Computed values

According to WC, IrCo3 (space group #187) (+2% equibiaxial strain in (0001)) has a magnetic moment of 1.2 μB per atom. According to DFT (PBE), HfTa2Mn2Ga6 (space group #59) has a magnetic moment of 0.4 μB per atom.